DFT results

* ScNi4Pt [Cmmm]: r²SCAN (remark: doubtful: a missing or small moment may come from starting with too little spin, or none) formation energy -0.38 eV/atom
* PtBr2I2 [Cmmm, No. 65]: HSE06+D3 lattice constant a 8.330 Å, lattice constant b 9.216 Å, lattice constant c 3.959 Å
* Zr5Ru4Ni [P4/mmm, No. 123], (110) surface plane, 6.8 Å film: HSE12s calculated band gap 0.00 eV
* ZrNbW2N4 [P-6m2], (11-20) surface, 7.3 Å film: HSE06 density of states within about 0.2 eV of the Fermi level 0.378 states/eV per atom
* NbMnFeAl [F-43m, No. 216], (110) surface plane, 4.2 Å film: TASK magnetic moment 0.87 μB/atom
* Ni2AuCuSn4 [P-3m1, No. 164], (10-10) surface plane, 10.5 Å film: AM05 density of states within about 0.2 eV of the Fermi level 0.559 states/eV per atom
* Fe2GeSi [P4/mmm], (110) surface, 5.9 Å film: PBEsol surface energy 1.66 J/m2
* Ag3Te [Pm-3m], (111) surface, 9.8 Å film: r²SCAN density of states within about 0.2 eV of the Fermi level 0.202 states/eV per atom
* Ca2MnBiO6 [C2/m, No. 12]: PBEsol (remark: not the ground state) magnetic moment 0.27 μB/atom
* MnFe2Ni [P-6m2, No. 187], neutral Mn vacancy (V_Mn), 36-atom cell: PBEsol+DMFT largest lasting moment of a d shell in the paramagnet 3.275 μB, largest instantaneous moment of a d shell 3.515 μB
* MgLa2SnO6 [R-3, No. 148], (11-20) surface plane, 5.7 Å film: PBEsol surface energy 1.04 J/m2
* Sr5AgO6 [C2/m, No. 12], (010) surface plane, 15.8 Å film: r²SCAN density of states within about 0.2 eV of the Fermi level 0.261 states/eV per atom
* CoGaSn [F-43m, No. 216], Pb dopant on a Ga site (Pb_Ga), 1 in 8: r²SCAN density of states within about 0.4 eV of the Fermi level 0.690 states/eV per atom
* BaLa2Co [P-3m1], (11-20) surface, 8.1 Å film: HSE06 calculated band gap 0.00 eV
* AlB2-type TaB2, (11-20) surface plane, 9.3 Å film: PBEsol work function 4.83 eV [experiment: TaB2 (P6/mmm): work function 4.09 eV (298 K)]
* YScCSe [R3m, No. 160], (11-20) surface plane, 7.1 Å film: HISS calculated band gap 2.09 eV